Simulation summary

Within GLLB-SC, moschelite (HgI) (at a pressure of 3 GPa) is found to have a directionally averaged hole effective mass (harmonic mean) of 0.376 m0. Within PBE, C14 HfFe₂ is found to have a density of states within about 0.4 eV of the Fermi energy of 0.869 states/eV per atom, a spin polarization P close to the Fermi level of -8.34 % and a max. atomic spin moment ms of 1.806 μ_B. zinc-blende Sn₀.₅Si₀.₅ ((111) biaxial strain, ε∥ = -4.5%, ε⊥ = 0) was studied in PBEsol, where its average nearest-neighbor distance equals 2.512 Å, its shortest Sn nearest-neighbour distance equals 2.512 Å and its first-shell Sn bond distance (max.) equals 2.542 Å. Sr2LaRuO6 [R-3] (+3% biaxial strain in the (11-20) plane, other dimensions held) was studied in vdW-DF, where its net spin moment equals 0.30 Bohr magnetons per atom. ordered Si₀.₅Ge₀.₅ [Cm, no. 8] (+1% (001) biaxial strain) was studied in PBE, where its directionally averaged hole effective mass (harmonic mean) equals 0.122 m0, its E_strained − E_unstrained equals 2.359 meV per atom and its mean in-plane stress σ∥ (positive = tensile) equals 1.697 GPa. Within PBE+D3(BJ), Ag7In3 [P3m1] is found to have a calculated bandgap of 0.00 eV. Li2BiSbTe4 [Pmma] was studied in PBE, where its cell volume per atom equals 29.6 Å³ per atom. PbTi₂SnSe₆ [P4/mmm, no. 123] was studied in PBE, where its cell volume per atom equals 25.2 Å³ per atom. TaNbO₅ [C2/m, no. 12] (at a pressure of 3 GPa) was studied in HSE06@PBE, where its calculated smallest valence-to-conduction band gap at the same k-point equals 3.762 eV. HfSi₃O₈ [C2, no. 5] ([001] axis strained uniaxially by +1.6%) was studied in HSE06@PBE, where its calculated bandgap equals 6.76 eV. L11 NiCu (at a pressure of 1.5 GPa) was studied in r²SCAN+rVV10 (remark: doubtful), where its density of states within about 0.2 eV of the Fermi energy equals 0.742 states/eV per atom and its spin polarization P close to the Fermi level equals -42.42 %. In₂AlN₃ [Cmc2₁, no. 36] (at a pressure of 5 GPa) was studied in PBE, where its first-shell In bond distance (max.) equals 2.188 Å and its volume change equals -3.194 %. Within PBE+U, Er₂EuMn₉ [R3̄m, no. 166] is found to have an E_form of 0.17 eV per atom. ordered Ge₀.₂Si₀.₈C [I4̄m2, no. 119] was studied in LDA (remark: doubtful: it includes the strain energy of another functional's geometry), where its E_form equals -0.12 eV per atom. Ru₇Rh₃ [P3m1, no. 156] (+3% (101̄0) biaxial strain) was studied in PBEsol, where its cell volume per atom equals 13.9 Å³ per atom. Within PBEsol, ordered Sn₀.₂Ge₀.₄Si₀.₄ [Cm, no. 8] is found to have a cell volume per atom of 23.7 Å³ per atom. Zr₄O₇Se [Pmm2, no. 25] was studied in PBEsol, where its cell volume per atom equals 13.5 Å³ per atom. Within PET-OMAD-S (machine-learned potential), PtRuNi₂Si₄ [Pm, no. 6] (-0.8% (001) biaxial strain) is found to have a cell volume per atom of 13.0 Å³ per atom. Within r2SCAN, Pd₂B [I4/mcm, no. 140] is found to have a density of states within about 0.2 eV of the Fermi energy of 0.369 states/eV per atom. CoPd3Si8 [Cmmm] (on the lattice of CoNi3Si8) was studied in LAK, where its density of states within about 0.4 eV of the Fermi energy equals 0.112 states/eV per atom. Within HSE06@PBE, B3 BeSe (+2% axial strain along [110] at fixed cross-section) is found to have a calculated smallest valence-to-conduction band gap at the same k-point of 5.197 eV. In experiments on unstrained BeSe (zincblende, F-43m), the smallest direct gap is 5.5 eV (direct gap at zone centre). BaSrHgAs2 [P3m1] (+3% uniaxial strain along [1-100]) was studied in PBEsol, where its average transverse strain equals -1.116 %. Ag₃Cl₂F [I4/mmm, no. 139] was studied in PBEsol, where its lowest optical-branch frequency at the BZ center (negative for an imaginary mode) equals 21.29 1/cm, its one-third of the trace of the high-frequency dielectric tensor equals 5.270 and its long-wavelength index of refraction (isotropic average) equals 2.296. Within PBE, Pt₂Ge [P6₃/mmc, no. 194] (at a pressure of 6 GPa) is found to have a density of states within about 0.2 eV of the Fermi energy of 0.591 states/eV per atom. A 2D sheet of VReSe₂S₂ (uniaxial strain of -0.5% in the sheet plane, transverse to the shortest primitive vector) was studied in r2SCAN (remark: doubtful), where its conduction band minimum below the vacuum level equals 4.38 eV. Within PBE+D3(BJ), ScVCl8 [P2] (on the lattice of ScNbCl8) is found to have an average nearest-neighbor distance of 2.284 Å and a mean bond length between the V site and its 6 nearest neighbours of 2.292 Å. Within r2SCAN, Ba3WO6 [R-3] (+0.8% biaxial strain in the (0001) plane) is found to have an E_strained − E_unstrained of 0.698 meV per atom and a mean in-plane stress σ∥ (positive = tensile) of 0.880 GPa. WMoSe3Te [P3m1] (-3% uniaxial strain along [1-100]) was studied in PBE+D3(BJ), where its E_strained − E_unstrained equals 10.83 meV per atom and its σ (uniaxial, tension positive) equals -5.600 GPa. FeCo2Ni4Au [Pmm2] (+1% biaxial strain in the (100) plane) was studied in EAM (force field), where its cell volume per atom equals 11.8 Å³ per atom. AgCoO2 [R-3m] (+3% shear strain between [0001] and [11-20]) was studied in PBEsol, where its lowest optical-branch frequency at the BZ center (negative for an imaginary mode) equals 89.23 1/cm. A sheet of BiSbSeTe2 (+1.5% biaxial strain in its plane) was studied in PBE (remark: doubtful), where its conduction band minimum below the vacuum level equals 4.80 eV. SrIBr [P4/nmm] (at 0.5 GPa) was studied in PBE+D3, where its cell volume per atom equals 37.8 Å³ per atom.